Computed values

compound	space group	theory	remark	result
Ag1 F5 K2 Rb2	C2/m, No. 12	PET-MAD-S 1.6+D3(BJ) (machine-learned potential)	doubtful: the cell is unstable against strain in DFT	shear modulus (Hill average) 12.52 GPa; Young's modulus (Hill average) 33.89 GPa; Poisson's ratio (Hill average) 0.354; longitudinal speed of sound in a polycrystal 3.725 km/s; transverse speed of sound in a polycrystal 1.771 km/s; elastic Debye temperature 223.0 K
As1 Rh1 Te1	Pmn2₁, No. 31	PET-OMAD-S (machine-learned potential)	-	shear modulus (Hill average) 54.68 GPa; Young's modulus (Hill average) 142.4 GPa; Poisson's ratio (Hill average) 0.302; longitudinal speed of sound in a polycrystal 4.814 km/s; transverse speed of sound in a polycrystal 2.562 km/s; elastic Debye temperature 312.4 K
Cu2HgPbSSe3	Cm	PET-MAD-S 1.6 (machine-learned potential)	-	shear modulus (Hill average) 16.36 GPa; Young's modulus (Hill average) 44.79 GPa; Poisson's ratio (Hill average) 0.368; longitudinal speed of sound in a polycrystal 3.410 km/s; transverse speed of sound in a polycrystal 1.557 km/s; elastic Debye temperature 179.3 K
As1 La2 Nb1 O8	I-4m2, No. 119	HISS	-	shear modulus (Hill average) 38.14 GPa; Young's modulus (Hill average) 103.5 GPa; highest zone-centre vibration of the computed cell 927.4 cm⁻¹; energy of mixing from LaNbO4 and LaAsO4 in the I41/amd structure 1.248 meV/atom; Poisson's ratio (Hill average) 0.356; longitudinal speed of sound in a polycrystal 5.795 km/s
Cd2 Hg3 S1 Te4	Cm, No. 8	N12	-	shear modulus (Hill average) 14.73 GPa; Young's modulus (Hill average) 39.31 GPa; Poisson's ratio (Hill average) 0.334; longitudinal speed of sound in a polycrystal 2.932 km/s; transverse speed of sound in a polycrystal 1.462 km/s; elastic Debye temperature 152.3 K
Al3 Ga1 In2 P6	C222, No. 21	PET-MAD-S 1.6 (machine-learned potential)	-	shear modulus (Hill average) 40.19 GPa; Young's modulus (Hill average) 102.1 GPa; Poisson's ratio (Hill average) 0.270; Vickers hardness (empirical estimate) 6.068 GPa; longitudinal speed of sound in a polycrystal 5.998 km/s; transverse speed of sound in a polycrystal 3.365 km/s
TaNbVN3	P3	PET-OMat-S (machine-learned potential)	-	shear modulus (Hill average) 142.6 GPa; Young's modulus (Hill average) 366.1 GPa; elastic constant C11 454.7 GPa; elastic constant C12 216.4 GPa; elastic constant C13 154.7 GPa; elastic constant C33 577.0 GPa
Au1 Ba1 Sb1 Te3	P2₁/m, No. 11	DFT-PBEsol	-	shear modulus (Hill average) 18.21 GPa; Young's modulus (Hill average) 46.19 GPa; Poisson's ratio (Hill average) 0.268; longitudinal speed of sound in a polycrystal 2.818 km/s; transverse speed of sound in a polycrystal 1.587 km/s
Al1 Cu1 Pt2	P4/mmm, No. 123	PET-OMAD-S (machine-learned potential)	-	shear modulus (Hill average) 84.87 GPa; Young's modulus (Hill average) 222.9 GPa; elastic constant C11 306.1 GPa; elastic constant C12 141.4 GPa; elastic constant C13 159.4 GPa; elastic constant C33 259.0 GPa
Ta4 V1 W1	P4/mmm, No. 123	PET-MAD-S 1.6 (machine-learned potential)	-	shear modulus (Hill average) 53.07 GPa; Young's modulus (Hill average) 143.2 GPa; elastic constant C11 218.0 GPa; elastic constant C12 127.4 GPa; elastic constant C13 127.9 GPa; elastic constant C33 217.2 GPa
Ga2 Mg1 N4 Pb1	Pmm2, No. 25	PET-MAD-S 1.6 (machine-learned potential)	-	shear modulus (Hill average) 73.14 GPa; Young's modulus (Hill average) 187.1 GPa; Poisson's ratio (Hill average) 0.279; longitudinal speed of sound in a polycrystal 5.974 km/s; transverse speed of sound in a polycrystal 3.309 km/s; elastic Debye temperature 463.6 K
Mg2CdZnSe4	P3m1	PET-OMat-S (machine-learned potential)	-	shear modulus (Hill average) 17.34 GPa; Young's modulus (Hill average) 46.27 GPa; elastic constant C11 70.75 GPa; elastic constant C12 37.10 GPa; elastic constant C13 30.74 GPa; elastic constant C33 80.68 GPa
Be1 Mg4 Se3 Te2	Imm2, No. 44	DFT-PBEsol	-	shear modulus (Hill average) 15.82 GPa; Young's modulus (Hill average) 42.66 GPa; Poisson's ratio (Hill average) 0.348; longitudinal speed of sound in a polycrystal 4.268 km/s; transverse speed of sound in a polycrystal 2.061 km/s
niobium diphosphide	C2/m, No. 12	DFT-PBEsol	-	shear modulus (Hill average) 110.3 GPa; Young's modulus (Hill average) 271.1 GPa; Poisson's ratio (Hill average) 0.229; longitudinal speed of sound in a polycrystal 7.557 km/s; transverse speed of sound in a polycrystal 4.481 km/s; elastic Debye temperature 591.3 K
Ge1 Si1 W1	C2/m, No. 12	SevenNet-l3i5 (machine-learned potential)	-	shear modulus (Hill average) 93.83 GPa; Young's modulus (Hill average) 243.3 GPa; Poisson's ratio (Hill average) 0.296; longitudinal speed of sound in a polycrystal 5.467 km/s; transverse speed of sound in a polycrystal 2.941 km/s; elastic Debye temperature 400.7 K
C2 Mo1 V2	R-3m, No. 166	PET-MAD-S 1.6 (machine-learned potential)	-	shear modulus (Hill average) 159.4 GPa; Young's modulus (Hill average) 392.9 GPa; elastic constant C11 490.4 GPa; elastic constant C12 100.4 GPa; elastic constant C13 133.3 GPa; elastic constant C33 487.7 GPa
InGa3Al2As6	Pmm2	PET-OMAD-S (machine-learned potential)	-	shear modulus (Hill average) 33.36 GPa; Young's modulus (Hill average) 84.88 GPa; Poisson's ratio (Hill average) 0.272; Vickers hardness (empirical estimate) 5.037 GPa; longitudinal speed of sound in a polycrystal 4.693 km/s; transverse speed of sound in a polycrystal 2.625 km/s
Cu1 La1 Pt2 Si2	P-3m1, No. 164	MACE-MPA-0 (machine-learned potential)	-	shear modulus (Hill average) 25.71 GPa; Young's modulus (Hill average) 72.14 GPa; elastic constant C11 216.9 GPa; elastic constant C12 125.8 GPa; elastic constant C13 75.38 GPa; elastic constant C33 159.2 GPa
Cd2 Mg1 Se1 Te2	P3m1, No. 156	PET-OMAD-S (machine-learned potential)	-	shear modulus (Hill average) 13.08 GPa; Young's modulus (Hill average) 35.41 GPa; elastic constant C11 62.92 GPa; elastic constant C12 32.42 GPa; elastic constant C13 27.39 GPa; elastic constant C33 63.90 GPa
Pb3 Se2 Sn2 Te3	R3m, No. 160	MACE-MPA-0 (machine-learned potential)	-	shear modulus (Hill average) 17.25 GPa; Young's modulus (Hill average) 44.54 GPa; elastic constant C11 60.97 GPa; elastic constant C12 22.68 GPa; elastic constant C13 26.52 GPa; elastic constant C33 47.90 GPa
IrCo3Si4	R3	DFT (r2SCAN)	-	shear modulus (Hill average) 108.9 GPa; Young's modulus (Hill average) 285.2 GPa; elastic constant C11 388.1 GPa; elastic constant C12 173.6 GPa; elastic constant C13 173.8 GPa; elastic constant C33 433.4 GPa
Al1 N4 Sc1 Y2	P2/m, No. 10	DFT-PBEsol	-	shear modulus (Hill average) 117.6 GPa; Young's modulus (Hill average) 292.1 GPa; Poisson's ratio (Hill average) 0.242; longitudinal speed of sound in a polycrystal 8.111 km/s; transverse speed of sound in a polycrystal 4.730 km/s
Ag3 Hf1 Na1 S4	P-43m, No. 215	MACE-MPA-0 (machine-learned potential)	-	shear modulus (Hill average) 14.94 GPa; Young's modulus (Hill average) 38.82 GPa; elastic constant C11 57.19 GPa; elastic constant C12 19.61 GPa; elastic constant C44 12.82 GPa; Poisson's ratio (Hill average) 0.299
As4 Ga3 In2 Sb1	I-4m2, No. 119	DFT-PBEsol	-	shear modulus (Hill average) 30.06 GPa; Young's modulus (Hill average) 77.04 GPa; elastic constant C11 103.2 GPa; elastic constant C12 28.33 GPa; elastic constant C13 44.49 GPa; elastic constant C33 87.64 GPa